DFT results

cubic ScPdSb(110) on top of tetragonal CuGaS2(110) was studied in r2SCAN+rVV10 with HSE06 band edges, where its valence offset (film less substrate) equals 1.26 eV and its conduction offset (film less substrate) equals -0.524 eV. Within r2SCAN+rVV10 with HSE06 band edges, P-43m Cu3VS4(100) on P63mc ZnO(11-20) is found to have a valence offset (film less substrate) of 0.684 eV and a conduction offset (film less substrate) of 0.164 eV. Within r2SCAN+rVV10 with HSE06 band edges, tetragonal La2O2Te(101) on top of cubic CaO(100) is found to have a valence offset (film less substrate) of 2.14 eV and a conduction offset (film less substrate) of -0.559 eV. hexagonal K3Sb(0001) on top of cubic InP(110) was studied in r2SCAN+rVV10 with HSE06 band edges, where its valence offset (film less substrate) equals 1.09 eV and its conduction offset (film less substrate) equals 0.577 eV. Within r2SCAN+rVV10 with HSE06 band edges, cubic CaF2(111) on top of orthorhombic YF3(101) is found to have a valence offset (film less substrate) of 0.739 eV and a conduction offset (film less substrate) of -0.0821 eV. Within r2SCAN+rVV10 with HSE06 band edges, tetragonal MgF2(100) on top of cubic AlAs(100) is found to have a valence offset (film less substrate) of -6.42 eV and a conduction offset (film less substrate) of 1.23 eV. Within r2SCAN+rVV10 with HSE06 band edges, spinel Mg2GeO4(110) on top of cubic BaZrO3(110) is found to have a valence offset (film less substrate) of -0.395 eV and a conduction offset (film less substrate) of 0.175 eV. Within r2SCAN+rVV10 with HSE06 band edges, hexagonal InGaO3(10-10) on top of rhombohedral KHoS2(0001) (remark: 4f levels left out) is found to have a valence offset (film less substrate) of -2.73 eV and a conduction offset (film less substrate) of -2.61 eV.